DFT results

Q: What does r²SCAN+U give for CsBa₂Cr₂F₁₁ in I4/mmm?
A: The largest sphere-integrated spin magnetisation is 2.39 Bohr magnetons.

Q: What does r²SCAN+rVV10 give for NpO₂Br₂ in I4/mmm?
A: The largest sphere-integrated spin magnetisation is 1.14 Bohr magnetons.

Q: What does DFT (r2SCAN) give for CrV3S6 in P-1?
A: The largest sphere-integrated spin magnetisation is 2.65 Bohr magnetons.

Task: estimate the r²SCAN+rVV10 result for BaU₂Te₅ in I4/mcm.
Answer: largest sphere-integrated spin magnetisation 2.15 Bohr magnetons, average spin splitting in the highest 1 eV of occupied states 0.040 eV, splitting between spin-up and spin-down bands averaged over the bottom 1 eV of empty states 0.026 eV and ΔE (lowest non-altermagnetic order minus lowest altermagnetic order) -0.4 meV per magnetic atom

Q: What does r²SCAN+U give for LiMnGaF₆ in P3̄1c?
A: The largest sphere-integrated spin magnetisation is 4.31 Bohr magnetons, the average spin splitting in the highest 1 eV of occupied states is 0.004 eV, the splitting between spin-up and spin-down bands averaged over the bottom 1 eV of empty states is 0.006 eV and the ΔE (lowest non-altermagnetic order minus lowest altermagnetic order) is 0.3 meV per magnetic atom.

Q: What does r²SCAN+U+rVV10 give for Cs₄Bi₂CuCl₁₂ in C2/m?
A: The largest sphere-integrated spin magnetisation is 0.54 Bohr magnetons.

Q: What does r²SCAN+rVV10 give for Na₃Ce₂AcTe₆ in C2/m?
A: The largest sphere-integrated spin magnetisation is 1.05 Bohr magnetons.

Task: estimate the DFT (r2SCAN) result for Mn2Pt9Cu in P4/mmm.
Answer: largest sphere-integrated spin magnetisation 4.06 Bohr magnetons

Task: estimate the r²SCAN+U result for AgMn(PO₄)₂ in C2/m.
Answer: largest sphere-integrated spin magnetisation 2.60 Bohr magnetons

Q: What does DFT (r2SCAN) give for Sc₂TiIn in Cmcm?
A: The largest sphere-integrated spin magnetisation is 1.74 Bohr magnetons.

Q: What does DFT (r2SCAN) give for Sc8Ni2In in C2/m?
A: The largest sphere-integrated spin magnetisation is 0.46 Bohr magnetons.

Q: What does r²SCAN+rVV10 give for Cm₄BCl₅ in C2/m?
A: The largest sphere-integrated spin magnetisation is 6.69 Bohr magnetons.

Task: estimate the r²SCAN+U result for CdNi(TeO₃)₂ in P1.
Answer: largest sphere-integrated spin magnetisation 1.71 Bohr magnetons

Q: What does r²SCAN+U give for Eu2CuO4 in I4/mmm?
A: The largest sphere-integrated spin magnetisation is 5.95 Bohr magnetons.

Task: estimate the DFT (r2SCAN) result for MnFeB₃ in Cmcm.
Answer: largest sphere-integrated spin magnetisation 2.59 Bohr magnetons

Task: estimate the DFT (r2SCAN) result for Ti2Fe2Ru2GaAl in P-4m2.
Answer: largest sphere-integrated spin magnetisation 1.91 Bohr magnetons and ΔE (lowest non-altermagnetic order minus lowest altermagnetic order) -73 meV per magnetic atom

Q: What does r²SCAN+rVV10 give for K₃Bi₃USe₈ in R3̄m?
A: The largest sphere-integrated spin magnetisation is 2.01 Bohr magnetons.

Q: What does DFT (r2SCAN) give for Zr₂MnB₂ in P4/mbm?
A: The largest sphere-integrated spin magnetisation is 3.09 Bohr magnetons and the ΔE (lowest non-altermagnetic order minus lowest altermagnetic order) is -111 meV per magnetic atom.

Task: estimate the r²SCAN+U result for CrVO₃ in P1̄.
Answer: largest sphere-integrated spin magnetisation 2.40 Bohr magnetons

Q: What does DFT (r2SCAN) give for Ti4MnPd in P4/mmm?
A: The largest sphere-integrated spin magnetisation is 2.79 Bohr magnetons.

Task: estimate the DFT (r2SCAN) result for KPtO2 in Cmcm.
Answer: largest sphere-integrated spin magnetisation 0.26 Bohr magnetons

Q: What does DFT (r2SCAN) give for Cr in Im-3m?
A: The largest sphere-integrated spin magnetisation is 2.51 Bohr magnetons.
Experiment gives it an ordered moment of 0.4 μB (bcc, for Cr, approximate).

Q: What does DFT (r2SCAN) give for CoRh₂Pd in R3m?
A: The largest sphere-integrated spin magnetisation is 2.23 Bohr magnetons.

Task: estimate the DFT (r2SCAN) result for YCo₃ in R3̄m.
Answer: largest sphere-integrated spin magnetisation 1.92 Bohr magnetons